Simulation summary

formula & space group & case & functional & result \\
\hline
tetragonal As$_{4}$BeSn$_{2}$Zn & I-42m, No. 121 & - & HSEsol & calculated smallest direct gap 0.862 eV \\
trigonal AsBaO$_{6}$V(11-20) surface & P312, No. 149 & 5.0 Å thick film & HISS & calculated smallest direct gap 5.595 eV \\
orthorhombic AuCs$_{3}$Ge$_{4}$ & Pmmn, No. 59 & - & HISS & calculated smallest direct gap 1.559 eV \\
LiYS2 & I41/amd & (100) surface, 10.8 Å film & HSE06 & calculated smallest direct gap 3.079 eV \\
CF$_{2}$Y$_{2}$ & - & (11-20)-oriented film, approximately 7 Å thick, indexed in the ordered unit cell, with Sc on the outermost Y sites & HSEsol & calculated smallest direct gap 2.569 eV \\
tetragonal C$_{2}$CuNa & P4/mmm, No. 123 & - & HSE06 & calculated smallest direct gap 2.305 eV; hole mass (harmonic mean over directions) 1.573 m_e \\
monoclinic PtSSe & C2/m, No. 12 & 2D sheet, 2 ML & LDA & calculated smallest direct gap 1.132 eV \\
monoclinic AgInTe$_{3}$Zr(010) surface & P2$_{1}$/m, No. 11 & 4.1 Å thick film & HSE06 & calculated smallest direct gap 1.684 eV \\
monoclinic BBaCuSe$_{3}$(100) surface & C2/m, No. 12 & 5.1 Å thick film & HSE12s+SOC & calculated smallest direct gap 1.932 eV \\
orthorhombic Al$_{2}$GeO$_{5}$(001) surface & Cmcm, No. 63 & 14.2 Å thick film & sX-LDA & calculated smallest direct gap 5.224 eV \\
iron tetraphosphide & - & (110)-oriented film, thickness ~9 Å, Sb replacing the outermost P atoms & HSE12 & calculated smallest direct gap 1.676 eV \\
Ga2SSeTe & Cm & - & HSE06 & calculated smallest direct gap 1.613 eV; hole mass (harmonic mean over directions) 0.637 m_e \\